Simulation summary

Formula, Symmetry, Method, Magnetic moment per atom [μ_B/atom]
LiTcO3, Pm-3m, DFT-r2SCAN, 0.00